Relaxed structures from a DFT study of interstitial C near the interface of nitrided SiO2 on the polar faces of 4H-SiC

They can include metastable forms and reference structures, such as a clean host or a free molecule. Learned potentials proposed many of the starting structures, and made any amorphous part.

A periodic cell (C84H3N13O62Si122, charge +1, net moment 1 μB), relaxed in HSE06:
284
Lattice="11.0972 0 0 -0.4268 11.089 0 -0.4669 -0.38 26.8402" pbc="T T T"
C 7.985 0.68 0.56
C 2.024 2.052 0.728
C 3.281 7.284 0.731
C 0.197 7.933 0.686
C 10.12 2.932 0.817
C 6.323 6.509 0.789
N 5.003 1.37 0.944
C 1.208 5.051 0.884
N 8.368 8.776 0.91
N 5.4 9.556 0.897
N 10.541 10.962 0.919
N 7.091 3.602 0.994
N 4.19 4.279 0.999
N 9.242 5.816 1.023
N 2.445 10.242 0.966
Si 9.727 1.123 1.332
Si 5.02 7.849 1.327
Si 10.041 9.279 1.314
Si 7.098 9.994 1.285
Si 1.573 0.315 1.385
Si 6.679 1.895 1.369
Si 3.757 2.582 1.387
Si 0.758 3.325 1.445
Si 8.041 7.068 1.428
Si 1.985 8.544 1.358
Si 4.135 10.751 1.391
Si 8.768 4.13 1.457
Si 5.837 4.768 1.471
Si 2.939 5.508 1.456
Si -0.167 6.241 1.486
C 9.681 1.129 3.23
C 4.989 7.771 3.228
C 1.986 8.494 3.248
C 10.124 9.233 3.223
C 7.127 10.024 3.205
C 1.575 0.376 3.268
C 6.71 1.851 3.257
C 3.71 2.587 3.277
C 0.743 3.33 3.308
C 8.829 4.085 3.318
C 5.853 4.823 3.328
C 2.879 5.56 3.316
C -0.123 6.285 3.333
C 7.975 7.052 3.297
C 4.139 10.73 3.271
Si 6.275 0.137 3.895
Si 3.285 0.867 3.909
Si 0.298 1.602 3.9
Si 8.405 2.349 3.905
Si 5.425 3.084 3.915
Si 2.451 3.825 3.929
Si 10.545 4.559 3.937
Si 7.555 5.325 3.941
Si 4.58 6.059 3.927
Si 1.587 6.784 3.925
Si 9.686 7.535 3.92
Si 6.697 8.295 3.881
Si 3.705 9.004 3.885
Si 0.718 9.736 3.89
Si 8.836 10.482 3.861
C 6.277 0.138 5.793
C 3.291 0.875 5.799
C 0.301 1.609 5.788
C 8.414 2.352 5.794
C 5.434 3.093 5.8
C 2.448 3.835 5.808
C 10.55 4.571 5.813
C 7.558 5.326 5.817
C 4.581 6.064 5.809
C 1.588 6.792 5.811
C 9.688 7.539 5.804
C 6.696 8.283 5.785
C 3.71 9.005 5.788
C 0.726 9.737 5.785
C 8.837 10.48 5.764
Si 1.582 0.372 6.405
Si 9.691 1.111 6.4
Si 6.709 1.861 6.423
Si 3.729 2.602 6.418
Si 0.737 3.338 6.415
Si 8.835 4.087 6.414
Si 5.853 4.825 6.43
Si 2.877 5.565 6.424
Si -0.128 6.307 6.418
Si 7.98 7.052 6.428
Si 4.995 7.786 6.428
Si 2.007 8.515 6.431
Si 10.118 9.259 6.42
Si 7.131 10 6.414
Si 4.142 10.731 6.42
C 1.587 0.371 8.284
C 9.694 1.109 8.278
C 6.712 1.869 8.31
C 3.738 2.612 8.294
C 0.741 3.345 8.295
C 8.832 4.097 8.286
C 5.852 4.829 8.318
C 2.882 5.57 8.302
C -0.13 6.318 8.294
C 7.986 7.052 8.321
C 4.997 7.784 8.319
C 2.009 8.519 8.329
C 10.122 9.266 8.314
C 7.132 10 8.307
C 4.144 10.734 8.315
Si -0.112 -0.1 8.937
Si 7.992 0.636 8.934
Si 5.002 1.375 8.935
Si 2.039 2.086 8.884
Si 10.098 2.844 8.863
Si 7.136 3.6 8.935
Si 1.167 5.106 8.891
Si 9.274 5.815 8.937
Si 6.279 6.554 8.95
Si 8.416 8.779 8.947
Si 5.426 9.504 8.948
Si 4.15 4.336 8.951
Si 3.292 7.288 8.96
Si 0.295 8.03 8.957
Si 2.435 10.244 8.955
C 2.051 2.079 10.743
C 10.094 2.845 10.71
C -0.103 -0.09 10.844
C 7.996 0.644 10.831
C 5 1.382 10.827
C 7.147 3.61 10.829
C 1.171 5.124 10.752
C 9.282 5.817 10.841
C 6.286 6.559 10.848
C 8.42 8.79 10.844
C 5.423 9.499 10.848
C 4.156 4.344 10.862
C 3.286 7.286 10.867
C 0.286 8.032 10.87
C 2.432 10.245 10.866
Si 0.74 3.348 11.135
Si 9.717 1.155 11.429
Si 6.707 1.884 11.43
Si 8.877 4.077 11.424
Si 8.001 7.06 11.449
Si 1.597 0.409 11.495
Si 3.709 2.613 11.451
Si 5.88 4.836 11.48
Si 2.849 5.556 11.486
Si -0.111 6.292 11.497
Si 4.995 7.768 11.488
Si 1.993 8.514 11.485
Si 10.12 9.29 11.485
Si 7.126 10.014 11.458
Si 4.151 10.746 11.452
C 0.747 3.345 12.859
C 9.738 1.187 13.327
C 6.694 1.9 13.299
C 8.924 4.067 13.332
C 8.013 7.074 13.326
C 4.153 10.741 13.341
C 3.692 2.627 13.357
C 5.928 4.849 13.404
C 2.83 5.524 13.424
C 4.978 7.743 13.411
C 1.978 8.518 13.376
C 10.11 9.322 13.407
C 7.118 10.027 13.35
C 1.598 0.436 13.483
C -0.11 6.274 13.47
Si 6.269 0.184 13.95
Si 0.368 1.858 13.882
Si 8.42 2.382 13.893
Si 2.22 3.753 13.873
Si -0.358 4.395 13.884
Si 7.704 5.34 13.934
Si 3.703 9.018 13.907
Si 8.808 10.579 13.95
Si 3.341 0.905 13.993
Si 5.425 3.136 13.96
Si 4.56 5.984 14.029
Si 9.688 7.592 13.991
Si 6.707 8.282 13.974
Si 1.595 6.775 14.083
Si 0.714 9.775 14.058
C 0.743 3.31 15.173
O 8.399 2.248 15.531
O 8.114 5.424 15.539
H 6.719 8.274 15.457
O 3.525 9.033 15.534
O 3.641 0.969 15.622
O 8.561 10.785 15.588
N 6.321 0.45 15.706
N 5.344 3.104 15.715
O 4.525 5.703 15.67
N 9.554 7.749 15.737
N 0.724 9.487 15.815
N 1.711 6.909 15.877
Si 7.946 0.826 16.177
Si 5.048 1.482 16.283
H 0.726 3.281 16.26
Si 2.163 8.576 16.264
Si 9.125 6.255 16.477
Si 4.993 4.495 16.652
Si -0.591 8.799 16.722
O 10.543 5.462 16.793
Si 0.757 6.355 17.195
O 6.198 5.115 17.536
O 8.016 1.039 17.754
O 3.949 4.014 17.827
O 0.099 7.739 17.79
O 2.571 8.732 17.8
O 4.878 1.57 17.903
O 8.38 6.519 17.878
O 9.757 9.688 17.864
Si 6.897 6.221 18.428
O 6.118 7.622 18.538
O 1.461 5.849 18.615
O 0.549 0.567 18.663
Si 4.03 2.682 18.75
O 2.523 2.183 19.026
O 6.483 10.22 19.139
Si 7.83 0.443 19.222
Si 10.176 10.532 19.172
Si 2.786 9.144 19.317
Si 1.835 0.864 19.592
Si 5.852 8.814 19.59
O 2.399 10.675 19.561
O 9.287 0.094 19.791
O 4.29 8.993 19.78
O 7.094 5.592 19.919
Si 1.211 6.659 20.008
O 9.73 5.843 20.052
O 7.308 1.601 20.207
O 4.674 2.888 20.214
C 10.423 6.822 20.21
O 1.959 8.046 20.189
O -0.232 9.831 20.502
O 8.771 3.711 20.918
Si 8.308 5.233 20.863
O 6.428 8.364 21.026
O 1.342 0.979 21.143
Si 7.814 2.502 21.444
O 1.271 5.812 21.381
Si 5.059 2.612 21.752
Si 0.267 10.718 21.802
O 6.513 3.303 21.999
O 5.344 1.064 22.13
O 7.726 10.281 22.149
O 8.363 6.024 22.223
Si 6.643 9.131 22.424
O 8.599 1.691 22.576
O 3.914 3.138 22.732
O 1.356 9.985 22.746
O 10.576 -0.009 22.773
Si 1.269 5.813 23.019
O 5.31 9.782 23.043
Si 9.023 0.199 23.052
Si 5.301 0.181 23.487
O 1.768 4.368 23.482
O 2.304 6.93 23.505
O 7.231 8.085 23.463
Si 7.62 6.546 23.564
O 6.312 5.629 23.734
O -0.158 6.117 23.701
O 3.78 0.185 23.951
Si 3.11 3.663 24.022
Si 2.05 10.373 24.168
O 8.677 -0.098 24.612
O 6.22 0.75 24.704
O 4.553 7.319 24.701
O 4.09 4.691 24.784
O 8.609 6.499 24.803
Si 2.963 7.536 24.84
Si 5.205 5.844 24.882
O 2.517 9.057 24.948
O 2.593 2.537 25.044
O 1.498 0.137 25.109
Si 10.103 6.027 25.105
O -0.071 2.141 25.226
O 8.285 2.292 25.347
Si 7.637 0.786 25.521
O 9.961 4.444 25.452
Si 1.402 1.643 25.698
Si 9.721 2.886 25.842
O -0.317 7.12 26.124
O 6.047 5.851 26.244
O 2.527 6.715 26.166
H 0.785 4.678 26.635

A periodic cell (C84H3N13O62Si122), relaxed in HSE06:
284
Lattice="11.0972 0 0 -0.4268 11.089 0 -0.4669 -0.38 26.8402" pbc="T T T"
C 7.991 0.695 0.562
C 2.029 2.063 0.732
C 3.278 7.29 0.717
C 0.196 7.944 0.695
C 10.126 2.938 0.825
C 6.324 6.516 0.782
N 5.006 1.377 0.949
C 1.212 5.059 0.889
N 8.371 8.785 0.913
N 5.403 9.565 0.896
N 10.544 10.969 0.923
N 7.093 3.609 0.999
N 4.193 4.285 1.002
N 9.244 5.822 1.032
N 2.448 10.249 0.968
Si 9.729 1.131 1.332
Si 5.019 7.855 1.312
Si 10.043 9.287 1.318
Si 7.102 10.006 1.279
Si 1.576 0.324 1.38
Si 6.683 1.901 1.368
Si 3.76 2.589 1.386
Si 0.763 3.332 1.446
Si 8.042 7.075 1.422
Si 1.986 8.551 1.353
Si 4.138 10.758 1.387
Si 8.773 4.135 1.456
Si 5.84 4.776 1.467
Si 2.943 5.516 1.451
Si -0.164 6.249 1.488
C 9.683 1.133 3.232
C 4.989 7.775 3.221
C 1.988 8.498 3.247
C 10.124 9.239 3.227
C 7.128 10.029 3.203
C 1.577 0.38 3.267
C 6.711 1.855 3.258
C 3.712 2.591 3.278
C 0.746 3.334 3.311
C 8.83 4.088 3.319
C 5.854 4.827 3.326
C 2.881 5.565 3.315
C -0.122 6.289 3.336
C 7.975 7.057 3.295
C 4.141 10.734 3.27
Si 6.276 0.141 3.893
Si 3.286 0.87 3.907
Si 0.299 1.605 3.899
Si 8.407 2.353 3.904
Si 5.427 3.088 3.913
Si 2.454 3.829 3.928
Si 10.547 4.561 3.936
Si 7.556 5.329 3.938
Si 4.582 6.064 3.923
Si 1.589 6.788 3.923
Si 9.687 7.539 3.918
Si 6.697 8.299 3.875
Si 3.706 9.007 3.88
Si 0.72 9.74 3.887
Si 8.837 10.487 3.86
C 6.277 0.139 5.791
C 3.291 0.875 5.797
C 0.301 1.609 5.787
C 8.414 2.352 5.793
C 5.434 3.094 5.799
C 2.449 3.836 5.807
C 10.551 4.571 5.812
C 7.559 5.327 5.814
C 4.582 6.065 5.805
C 1.589 6.793 5.809
C 9.688 7.539 5.802
C 6.696 8.284 5.78
C 3.711 9.006 5.784
C 0.727 9.738 5.782
C 8.837 10.481 5.763
Si 1.582 0.372 6.403
Si 9.691 1.111 6.398
Si 6.709 1.861 6.421
Si 3.73 2.602 6.416
Si 0.738 3.337 6.413
Si 8.835 4.086 6.412
Si 5.854 4.825 6.427
Si 2.877 5.565 6.421
Si -0.127 6.307 6.415
Si 7.98 7.053 6.424
Si 4.996 7.786 6.424
Si 2.008 8.515 6.428
Si 10.118 9.26 6.417
Si 7.13 10 6.411
Si 4.143 10.731 6.417
C 1.588 0.368 8.281
C 9.694 1.106 8.275
C 6.711 1.866 8.308
C 3.737 2.608 8.291
C 0.74 3.341 8.292
C 8.831 4.093 8.282
C 5.852 4.825 8.313
C 2.882 5.566 8.297
C -0.13 6.314 8.289
C 7.985 7.049 8.315
C 4.996 7.782 8.313
C 2.009 8.515 8.324
C 10.122 9.263 8.308
C 7.131 9.998 8.303
C 4.143 10.731 8.312
Si -0.112 -0.103 8.935
Si 7.991 0.632 8.933
Si 5.002 1.371 8.936
Si 2.039 2.082 8.884
Si 10.097 2.841 8.862
Si 7.135 3.597 8.934
Si 4.149 4.331 8.948
Si 1.167 5.101 8.889
Si 9.273 5.81 8.933
Si 6.277 6.551 8.944
Si 8.416 8.776 8.941
Si 5.425 9.5 8.945
Si 3.292 7.284 8.956
Si 0.295 8.026 8.953
Si 2.434 10.24 8.953
C 2.051 2.072 10.741
C 10.092 2.839 10.708
C 1.17 5.116 10.747
C -0.103 -0.094 10.838
C 7.995 0.638 10.827
C 4.999 1.374 10.827
C 7.145 3.603 10.825
C 9.279 5.808 10.833
C 6.283 6.551 10.838
C 8.419 8.785 10.833
C 5.42 9.49 10.842
C 4.154 4.335 10.854
C 3.286 7.276 10.859
C 0.284 8.024 10.86
C 2.43 10.236 10.861
Si 0.739 3.341 11.135
Si 9.716 1.149 11.43
Si 6.706 1.878 11.433
Si 8.874 4.069 11.428
Si 7.998 7.054 11.437
Si 1.597 0.401 11.497
Si 3.71 2.606 11.454
Si 5.874 4.828 11.474
Si 2.85 5.547 11.484
Si -0.114 6.284 11.491
Si 4.993 7.758 11.486
Si 1.991 8.503 11.479
Si 10.122 9.284 11.476
Si 7.125 10.006 11.452
Si 4.148 10.735 11.454
C 0.743 3.336 12.857
C 9.736 1.178 13.325
C 6.692 1.892 13.3
C 8.916 4.056 13.338
C 8.008 7.067 13.302
C 7.116 10.017 13.337
C 4.149 10.725 13.34
C 3.694 2.619 13.358
C 5.918 4.839 13.387
C 2.831 5.51 13.417
C -0.117 6.262 13.45
C 4.976 7.73 13.404
C 1.976 8.497 13.361
C 10.114 9.316 13.387
C 1.6 0.425 13.48
Si 6.266 0.172 13.943
Si 0.368 1.847 13.881
Si 8.417 2.367 13.907
Si 2.219 3.742 13.872
Si -0.362 4.387 13.887
Si 7.684 5.335 13.915
Si 3.695 8.998 13.908
Si 8.809 10.564 13.939
Si 3.343 0.896 13.995
Si 5.427 3.133 13.973
Si 4.559 5.97 14.037
Si 9.683 7.588 13.971
Si 6.705 8.271 13.964
Si 1.585 6.75 14.078
Si 0.721 9.755 14.054
C 0.744 3.301 15.17
H 6.715 8.265 15.444
O 8.402 2.212 15.543
O 8.025 5.44 15.521
O 3.504 8.982 15.528
O 3.651 0.973 15.618
O 8.56 10.756 15.571
N 6.317 0.431 15.689
N 5.369 3.108 15.727
O 4.545 5.684 15.673
N 9.517 7.769 15.695
N 0.737 9.448 15.795
N 1.681 6.839 15.857
Si 7.941 0.782 16.181
Si 5.062 1.478 16.283
H 0.727 3.272 16.257
Si 2.15 8.495 16.269
Si 9.052 6.282 16.438
Si 5.012 4.499 16.696
O 10.453 5.451 16.693
Si -0.6 8.791 16.698
Si 0.681 6.294 17.171
O 6.153 5.152 17.635
O 0.083 7.713 17.72
O 7.979 0.926 17.757
O 3.937 3.967 17.822
O 8.318 6.585 17.816
O 2.6 8.57 17.792
O 9.803 9.714 17.827
O 4.909 1.549 17.898
Si 6.901 6.268 18.514
O 1.236 5.729 18.614
O 6.064 7.646 18.627
Si 4.018 2.631 18.746
O 0.388 0.639 18.773
O 2.523 2.077 18.953
Si 7.716 0.389 19.245
O 6.198 10.289 19.228
Si 10.1 10.487 19.215
Si 2.613 8.983 19.332
O 2.237 10.544 19.441
Si 1.782 0.807 19.574
Si 5.682 8.817 19.673
O 9.122 -0.138 19.793
O 4.099 8.835 19.895
O 7.268 5.661 19.959
Si 0.81 6.555 19.995
O 9.385 7.723 20.079
O 1.648 7.941 20.111
O 7.369 1.667 20.158
O 4.636 2.825 20.218
C 9.976 6.665 20.161
O -0.247 9.897 20.557
O 8.894 3.788 20.835
Si 8.637 5.398 20.789
O 6.309 8.428 21.098
O 1.446 0.976 21.165
Si 7.889 2.623 21.359
O 1.118 5.754 21.383
Si 5.106 2.609 21.746
Si 0.28 10.767 21.831
O 6.543 3.335 21.929
O 5.384 1.063 22.159
O 7.718 10.329 22.182
O 8.449 5.922 22.295
O 8.619 1.77 22.522
Si 6.662 9.158 22.474
O 3.972 3.14 22.75
O 10.588 0.095 22.785
O 1.336 9.996 22.784
Si 9.022 0.286 23.025
Si 1.24 5.796 22.991
O 5.367 9.803 23.188
O 7.307 8.076 23.439
Si 5.316 0.21 23.53
O 1.786 4.364 23.466
Si 7.661 6.522 23.543
O 2.297 6.911 23.478
O 6.316 5.652 23.727
O -0.144 6.122 23.75
O 3.786 0.187 23.971
Si 3.131 3.673 24.008
Si 2.056 10.374 24.186
O 8.675 -0.013 24.596
O 4.54 7.324 24.711
O 6.197 0.828 24.757
O 4.094 4.703 24.793
O 8.589 6.489 24.846
Si 2.944 7.519 24.815
Si 5.213 5.857 24.869
O 2.604 2.551 25.043
O 2.505 9.043 24.952
O 1.515 0.143 25.142
Si 10.092 6.041 25.12
O -0.064 2.152 25.236
O 8.28 2.348 25.368
Si 7.636 0.839 25.52
O 9.983 4.461 25.495
Si 1.415 1.659 25.695
Si 9.732 2.905 25.849
O -0.324 7.139 26.142
O 6.047 5.854 26.242
O 2.509 6.71 26.159
H 0.786 4.687 26.64

A periodic cell (C84H3N13O62Si122, charge -1, net moment 1 μB), relaxed in HSE06:
284
Lattice="11.0972 0 0 -0.4268 11.089 0 -0.4669 -0.38 26.8402" pbc="T T T"
C 7.996 0.698 0.562
C 2.041 2.063 0.745
C 3.293 7.282 0.709
C 0.208 7.939 0.69
C 10.139 2.933 0.825
C 6.342 6.511 0.77
C 1.221 5.056 0.893
N 8.377 8.783 0.912
N 5.409 9.563 0.895
N 10.55 10.966 0.923
N 5.01 1.373 0.954
N 7.1 3.604 0.996
N 4.199 4.28 1.006
N 9.251 5.819 1.032
N 2.454 10.245 0.973
Si 9.734 1.129 1.329
Si 5.03 7.849 1.304
Si 1.995 8.545 1.346
Si 10.05 9.283 1.312
Si 7.108 10.006 1.274
Si 1.583 0.322 1.38
Si 6.688 1.897 1.367
Si 3.766 2.586 1.393
Si 8.781 4.13 1.45
Si 8.05 7.072 1.422
Si 4.143 10.754 1.387
Si 0.772 3.329 1.45
Si 5.847 4.773 1.459
Si 2.951 5.512 1.452
Si -0.158 6.245 1.483
C 9.684 1.13 3.23
C 4.993 7.77 3.216
C 1.991 8.492 3.242
C 10.126 9.235 3.223
C 7.129 10.027 3.201
C 1.579 0.376 3.267
C 6.711 1.853 3.258
C 3.715 2.588 3.282
C 0.748 3.331 3.313
C 8.832 4.084 3.315
C 5.857 4.825 3.321
C 2.883 5.561 3.315
C -0.12 6.285 3.333
C 7.978 7.054 3.294
C 4.142 10.73 3.27
Si 6.276 0.138 3.892
Si 3.287 0.866 3.908
Si 0.299 1.601 3.899
Si 8.407 2.349 3.902
Si 5.428 3.086 3.914
Si 2.454 3.826 3.93
Si 10.547 4.558 3.935
Si 7.557 5.326 3.934
Si 4.584 6.061 3.921
Si 1.59 6.784 3.921
Si 9.688 7.536 3.917
Si 6.697 8.296 3.873
Si 3.708 9.002 3.877
Si 0.721 9.735 3.884
Si 8.837 10.483 3.857
C 6.271 0.136 5.789
C 3.285 0.871 5.797
C 0.295 1.605 5.786
C 8.407 2.349 5.79
C 5.428 3.092 5.798
C 2.444 3.833 5.808
C 10.544 4.567 5.809
C 7.552 5.323 5.81
C 4.576 6.062 5.803
C 1.583 6.79 5.807
C 9.682 7.535 5.799
C 6.689 8.281 5.777
C 3.705 9.002 5.781
C 0.722 9.733 5.779
C 8.831 10.477 5.759
Si 1.576 0.368 6.403
Si 9.684 1.107 6.397
Si 6.702 1.858 6.422
Si 3.723 2.599 6.418
Si 0.731 3.333 6.413
Si 8.827 4.083 6.41
Si 5.846 4.822 6.428
Si 2.871 5.563 6.422
Si -0.134 6.303 6.414
Si 7.971 7.049 6.423
Si 4.988 7.784 6.424
Si 2.002 8.512 6.429
Si 10.111 9.256 6.415
Si 7.122 9.997 6.41
Si 4.136 10.727 6.419
C 1.575 0.364 8.278
C 9.68 1.103 8.27
C 6.696 1.862 8.306
C 3.724 2.604 8.291
C 0.728 3.337 8.288
C 8.817 4.09 8.276
C 5.836 4.822 8.311
C 2.869 5.564 8.296
C -0.143 6.31 8.285
C 7.969 7.045 8.31
C 4.981 7.779 8.311
C 1.996 8.512 8.322
C 10.108 9.26 8.303
C 7.115 9.995 8.299
C 4.13 10.727 8.311
Si -0.126 -0.105 8.932
Si 7.975 0.629 8.933
Si 4.986 1.366 8.941
Si 2.025 2.078 8.886
Si 10.083 2.838 8.859
Si 7.12 3.594 8.935
Si 1.154 5.098 8.888
Si 9.258 5.806 8.93
Si 6.258 6.548 8.946
Si 8.4 8.773 8.937
Si 4.132 4.328 8.952
Si 3.277 7.281 8.962
Si 0.281 8.023 8.951
Si 5.409 9.496 8.95
Si 2.42 10.236 8.958
C 2.032 2.069 10.741
C 10.073 2.839 10.7
C 1.153 5.112 10.743
C -0.122 -0.096 10.828
C 7.973 0.635 10.822
C 4.976 1.368 10.829
C 7.123 3.601 10.822
C 9.258 5.805 10.823
C 6.252 6.548 10.835
C 8.395 8.781 10.822
C 5.398 9.486 10.846
C 4.129 4.332 10.855
C 3.262 7.275 10.865
C 0.262 8.021 10.852
C 2.409 10.233 10.862
Si 0.719 3.338 11.134
Si 9.696 1.148 11.423
Si 6.684 1.875 11.436
Si 8.853 4.067 11.425
Si 7.969 7.048 11.425
Si 1.574 0.398 11.503
Si 3.688 2.603 11.462
Si 5.847 4.823 11.477
Si 2.827 5.546 11.498
Si -0.133 6.279 11.485
Si 4.965 7.756 11.505
Si 1.964 8.501 11.489
Si 10.097 9.283 11.468
Si 7.104 10.002 11.454
Si 4.125 10.729 11.466
C 0.72 3.335 12.855
C 9.713 1.18 13.304
C 6.665 1.888 13.295
C 8.89 4.053 13.326
C 7.969 7.053 13.278
C 7.092 10.013 13.334
C 4.122 10.718 13.35
C 3.667 2.617 13.364
C 5.883 4.832 13.384
C 2.802 5.512 13.434
C -0.14 6.255 13.426
C 4.94 7.731 13.428
C 1.936 8.498 13.365
C 10.077 9.315 13.363
C 1.571 0.423 13.48
Si 0.339 1.846 13.877
Si 8.392 2.362 13.9
Si 2.19 3.741 13.88
Si -0.39 4.387 13.882
Si 7.645 5.324 13.902
Si 9.649 7.574 13.929
Si 3.645 8.997 13.943
Si 8.783 10.572 13.933
Si 6.245 0.167 13.953
Si 3.318 0.892 14.003
Si 5.404 3.127 13.988
Si 6.683 8.267 13.969
Si 4.532 5.963 14.063
Si 1.547 6.757 14.096
Si 0.668 9.753 14.066
C 0.71 3.3 15.166
H 6.705 8.264 15.446
O 8.379 2.218 15.523
O 7.944 5.41 15.51
O 3.637 0.976 15.617
N 9.449 7.727 15.618
O 3.396 9 15.555
O 8.559 10.803 15.551
N 6.304 0.423 15.684
N 5.358 3.104 15.741
O 4.537 5.667 15.696
N 0.619 9.459 15.795
N 1.613 6.859 15.868
Si 7.923 0.798 16.22
Si 5.055 1.465 16.293
H 0.689 3.275 16.253
Si 2.026 8.528 16.307
Si 8.985 6.276 16.396
Si 5.007 4.487 16.737
O 10.385 5.451 16.657
Si 10.296 8.814 16.681
Si 0.578 6.329 17.171
O 6.125 5.155 17.703
O -0.02 7.756 17.691
O 7.849 1.143 17.765
O 3.918 3.922 17.839
O 8.27 6.66 17.753
O 2.472 8.632 17.831
O 4.883 1.511 17.897
C 9.306 9.636 17.981
O 8.008 9.896 18.003
Si 6.914 6.298 18.529
O 1.14 5.716 18.585
O 6.045 7.641 18.693
O 0.529 0.416 18.806
Si 4.02 2.585 18.769
O 2.557 1.97 19.034
Si 7.786 0.252 19.153
Si 2.518 8.854 19.416
O 6.056 10.329 19.432
Si 10.069 10.482 19.394
Si 1.847 0.694 19.681
Si 5.606 8.804 19.735
O 2.298 10.427 19.706
O 9.229 0.203 19.948
O 7.458 5.737 19.935
O 4.014 8.596 19.928
Si 0.679 6.384 20.029
O 7.319 1.599 20.111
O 10.152 6.148 20.148
O 1.431 7.84 20.092
O 4.64 2.829 20.228
Si 8.818 5.399 20.742
O 8.941 3.774 20.794
O -0.35 9.82 20.753
O 1.413 0.925 21.243
Si 7.912 2.57 21.239
O 6.242 8.392 21.164
O 1.22 5.668 21.39
Si 5.171 2.598 21.729
O 6.599 3.331 21.871
Si 0.252 10.735 21.949
O 5.416 1.056 22.178
O 8.58 5.977 22.232
O 7.795 10.256 22.163
O 8.611 1.754 22.475
Si 6.688 9.144 22.497
O 4.045 3.127 22.762
O 10.603 0.122 22.928
O 1.322 9.948 22.877
Si 9.013 0.287 23
Si 1.318 5.766 22.99
O 5.452 9.833 23.276
O 7.339 8.047 23.446
O 1.868 4.355 23.519
Si 7.744 6.504 23.482
O 2.357 6.906 23.469
Si 5.341 0.23 23.554
O 6.408 5.616 23.705
O -0.064 6.096 23.755
O 3.803 0.169 23.97
Si 3.215 3.646 24.026
Si 2.095 10.345 24.236
O 8.603 -0.017 24.567
O 4.603 7.286 24.697
O 6.162 0.899 24.804
O 4.193 4.665 24.814
Si 5.304 5.83 24.846
O 8.654 6.465 24.803
Si 3.01 7.493 24.811
O 2.586 9.02 24.993
O 2.663 2.53 25.065
Si 10.149 6.026 25.102
O 1.572 0.121 25.209
O -0.022 2.143 25.249
O 8.312 2.351 25.368
Si 7.624 0.86 25.512
O 10.029 4.452 25.504
Si 1.459 1.653 25.707
Si 9.766 2.896 25.845
O -0.295 7.13 26.14
O 6.117 5.855 26.237
O 2.556 6.679 26.151
H 0.798 4.678 26.645
